Computed values

Measurements on Ba0.5Sr0.5TiO3 (alloy, Pm-3m) find an electronic permittivity of 5.48 (298 K, square of refractive index, film deposited at 50% OMR, refractive index squared). Measurements on Ba0.5Sr0.5TiO3 (alloy, perovskite, Pm-3m) find a refractive index of 2.19 (film, at 850 nm, average over 800-900 nm, Swanepoel envelope). DFT (PBEsol) predicts that cubic Ti$_{2}$SrBaO$_{6}$ (space group Fm$\bar{3}$m) has a mean electronic relative permittivity of 6.561, a long-wavelength refractive index (mean over directions) of 2.562 and a birefringence (extraordinary less ordinary index) of 0.000.

r2SCAN meta-GGA predicts that a neutral Nb vacancy (6-fold site) in Nb3Ga2 (space group P4/mbm) (30-atom cell) has a mean outward shift of the defect site's first shell of neighbours of -0.180 Å and a largest shift of a host atom of 0.305 Å.

DFT (PBEsol) gives a neutral Cu-on-Ga antisite in 2H-CuGaO2 (space group P63/mmc) (32-atom cell, from the pure elements) a formation energy of 3.4 eV.

r²SCAN+rVV10 gives a sheet of triclinic MnSb$_{2}$F$_{12}$ (space group P$\bar{1}$) (number of layers: 1) a cleavage energy of 0.3 J/m2.

HSE06@PBE gives a sheet of GaInSeTe a theoretical widest gap near the Fermi level of 1.173 eV and a theoretical gap between filled and empty levels of 1.173 eV.

DFT (PBEsol) predicts that trigonal SnGeSi$_{2}$O$_{8}$ (space group P3) (remark: doubtful: the cell and its end members may not have kept one structure) has an energy of mixing from GeSiO4 and SnSiO4 in the P321 structure of -6.552 meV/atom.

Experiment gives H2MnO2 (trigonal, P-3m1) an ordered moment of 4.9 μB (for Mn, 4.2 K). HSE06 hybrid DFT gives monoclinic H$_{2}$MnO$_{2}$ (space group C2/m) a theoretical widest gap near the Fermi level of 3.157 eV, a theoretical gap between filled and empty levels of 3.157 eV and a largest spin moment on one atom of 4.602 μB.

DFT-LDA predicts that a sheet of brucite MgH$_{2}$O$_{2}$ (number of layers: 2) has a theoretical smallest direct gap of 3.402 eV.